Calculated properties

InCa2Cl5 (Cmcm) was studied in r2SCAN+rVV10, where its EFG V_zz (Ca) equals 0.88 ×10²¹ V/m², its EFG asymmetry (Ca) equals 0.11, its unsigned quadrupole coupling constant (QCC) of Ca equals 0.868 MHz, its highest nuclear quadrupole resonance frequency of calcium equals 0.186 MHz, its EFG V_zz (In) equals 3.93 ×10²¹ V/m² and its EFG asymmetry (In) equals 0.42.

V2CrO6 (P42/mnm) was studied in r2SCAN+U, where its EFG V_zz (Cr) equals 1.72 ×10²¹ V/m², its EFG asymmetry (Cr) equals 0.29, its unsigned quadrupole coupling constant (QCC) of Cr equals 6.24 MHz, its highest nuclear quadrupole resonance frequency of chromium equals 3.16 MHz, its EFG V_zz (V) equals 3.81 ×10²¹ V/m² and its EFG asymmetry (V) equals 0.47.